Simulation summary

| formula | space group | method | calculated band gap E_g [eV] |
|---|---|---|---|
| BiLuO₄ | #13 | PBEsol+D3 | 0.47 |